r²SCAN+rVV10 + transition-state theory with a kT/h prefactor predicts that a normal Hf-O bond in the near-interface region of HfSiO4 on Si(001) (1.4 Å into the amorphous HfSiO4 from interface 1, the upper (001) face of Si against HfSiO4, total charge 0, reaction: Hf-O + H2O → Hf-OH + H-O) (remark: one path at one site in one model; the bonds that change differ from those named; not checked against measurements) has a log10 of the ZPE-corrected forward rate constant in s⁻¹ at 125 °C of -9.5, a log10 of the ZPE-corrected forward rate constant in s⁻¹ at 400 °C of -0.1, a base-10 logarithm of the reverse rate constant (s⁻¹) including zero-point energy at 125 °C of 6.1 and a base-10 logarithm of the reverse rate constant (s⁻¹) including zero-point energy at 400 °C of 9.1. rev-vdW-DF2 predicts that solid Mo(dmamp)2(NtBu)2 (molecular crystal, space group P-1, 2 formula units per primitive cell, hypothetical packing copied from the W analogue) (remark: this method missed its lab check on differences between like compounds; this functional's sublimation energies depend on the pseudopotentials) has a ΔH_sub(298 K) of 126.6 kJ/mol. r2SCAN predicts that an O atom (bonded to 4 In at 2.10 to 2.54 Å) in glassy In2O3 (non-defective cell, melt-quench realization 5) (remark: such values missed their lab check; a learned potential made the glass) has an electric quadrupole coupling constant C_Q of the O-17 nucleus of 3.35 MHz and a η (EFG) of 0.53. HSE06 on r²SCAN+rVV10 geometries predicts that polar o-Hf0.5Zr0.5O2 co-doped on the cation sublattice with Mg (6.25%) and W (6.25%) (fully relaxed, one Hf14Zr14Mg2W2O64 SQS, uniform shift-across (SA) switching path through Pbcm, O passing through the cation planes) has a theoretical E_gap (at the transition state) of 3.81 eV. HSE06 ΔSCF on r²SCAN+rVV10 geometries predicts that a C atom (bonded to 3 H and C; one of 2 alike) of intact adsorbed Mg(EtCp)2 on hydroxylated (0001) surface of α-Al2O3 with a bridging OH density of 15.3 nm⁻² (θ = 0.73 nm⁻²) (remark: its lab check passed, but had no case like this; partly dissociated, with a bond stretched by over 18%) has a C 1s binding energy (referenced to the vacuum level of the adsorbate-free surface, calibrated to one measured line) of 288.18 eV. r²SCAN+rVV10 gives a shorted capacitor of wurtzite Al0.86Sc0.14N (0001) between Ir(111) electrodes (8 cation planes thick, ordered alloy with zigzag chains of the rarer cation, fcc Ir strained to fit the film, abrupt single-domain model) (remark: this method missed its lab check; includes any change in the interface's bonding) a Φ_n(P away from electrode) − Φ_n(P toward electrode) of -0.30 eV and an effective screening length λ_eff of -0.010 Å. RPBE predicts that Cl substituting for Si at the coincidence interface of tetragonal MoSi2(110) with Ru(0001) (one solute atom per 1.24 nm², matched at 7:19 surface cells, rotated by 4.2°, Ru strained by 1.6% and 1.3%) (remark: not checked against measurements; an idealized interface, with no sites tried inside the Ru) has a segregation energy at the most stable site, relative to a substitutional site in bulk MoSi2 (negative = favorable segregation) of -1.39 eV. r²SCAN+rVV10 predicts that the band of the Hf-O stretch of O bonded to Hf and two Zn (mixed with the symmetric Zn-O stretch of O bonded to Hf and two Zn; one mode per cell) at the reacting site before the step O-HfCl3* + H2O → O-HfCl2(OH)* + HCl (earlier: HfCl4 binds at O-H and loses Cl as HCl) on amorphous InGaZnO4 with 6.9 OH per nm² (1.2 nm² cell) (remark: not checked against measurements; one small patch, and a learned potential made the glass; other bonds also changed, which the equation doesn't show) has a per-cell infrared absorption intensity for light polarized normal to the surface of 84 km/mol. HSE06 on r²SCAN+rVV10 geometries predicts that NaCl-type MgO with 2 Zr on Mg sites and 2 vacant Mg sites in 16 formula units (lowest-energy configuration in the search, zero-stress geometry, symmetry C2/m) (remark: not checked against measurements) has a theoretical E_gap of 5.57 eV. PBE0-D3(BJ)/SMD//B3LYP-D4 gives the aqueous cleavage of the Zr-O bond of Zr(OH)2F-OZr(OH)3 (a cluster model of ZrO2) by HCl (3 further explicit waters, etchant at 1 mol/L, its parts already together, a path on which the metal first binds the new group) (remark: this method missed its lab check; the metal has fewer neighbors than in many solids, so may react far more easily than its film; the metal may hold too few waters; ωB97M-V's barriers on metals are below measured ones; forms with a further bridge, which can be much lower, were left out) a Δ‡G at 25 °C (greatest increase from the reactants or any preceding local minimum, counting those off the path) of 48.6 kJ/mol and a log10(k_Eyring/s⁻¹) per bond at 25 °C with 1 mol/L pre-associated etchant of 4.3. G0W0@ωB97X-D3(BJ)//ωB97X-D3(BJ) gives gaseous V(OMe)3 (name: trimethoxovanadium) (remark: not checked against measurements) a binding energy of occupied level 19, counted from the highest, with levels of like energy grouped of 30.3 eV. optB88-vdW//rev-vdW-DF2 predicts that CO2(ads) → CO(ads) + O(ads) over CO-precovered (8.6 per nm²) Ni/Si-terminated NiSi(111) (A = 1.16 nm²) (remark: not checked against measurements; the layer rearranges into a higher form than its reference, and a lower one may exist; the surface itself rearranges) has a ΔE of reaction with adsorbates at infinite separation of -0.38 eV. ωB97M-V/C-PCM//B3LYP-D4 predicts that the attack of H2PO4⁻ in water that splits the Si–O bond of the anionic borosilicate glass model cluster [Si(OH)3–OB(OH)3]⁻ (microsolvated by 3 extra waters, 1 mol/L etchant, associative route, not the most favorable path found) (remark: this method missed its lab check; continuum solvation is poor at so high a charge) has an overall free-energy barrier ΔG‡ (25 °C, largest climb from the reactants or any earlier minimum) of 61.4 kJ/mol. LAK on r²SCAN geometries predicts that an O atom (bonded to 1 In and 2 Ga; 3.44 Å from the defect) at interstitial H (charge +1; as a hydroxyl; nearest metals Ga at 2.4 Å, Ga at 2.5 Å, In at 2.5 Å, Ga at 2.6 Å and In at 2.8 Å) in amorphous indium gallium oxide with an atomic In:Ga ratio of 1:2 (remark: such values missed their lab check; a learned potential made the glass) has an electric quadrupole coupling constant C_Q of the O-17 nucleus of -4.79 MHz. transition-state theory on r²SCAN+rVV10 predicts that the reaction Na-O + H2 → Na-H + H-O of one molecule with one Na-O bond in Na2Si2O5 with an amorphous structure (at one 2.41 Å bond picked for a low transition state, with the attacked Na bonded to 4 O, and the leaving O to 1 Si and 4 Na at angles of 76°, 89°, 112° and 137° to the bond) (remark: not checked against measurements; a learned potential made the glass; other bonds change too; may be several orders of magnitude too high; the search is unsure in glasses with a metal; no tunnelling or back reaction) has a log₁₀ of the pseudo-first-order rate constant per bond in s⁻¹, in equilibrium with gas at 1 bar and 25 °C of -18.8. r²SCAN+rVV10 gives a surface Pt atom (bonded to 9 Pt, and to Cl of the adsorbate; level with the adsorbate-free surface's top heavy atom; one of 3 alike) beside the adsorbed product of the step SiCl4 → SiCl3* + Cl* on clean Pt(111) (θ = 0.94 nm⁻²) (remark: the program warned about the relaxation's electronic state; the product may have lower forms) a shortest Pt-Pt bond distance of 2.68 Å, a longest Pt-Pt bond distance of 2.98 Å and a surface–adsorbate Pt–Cl bond length of 2.47 Å.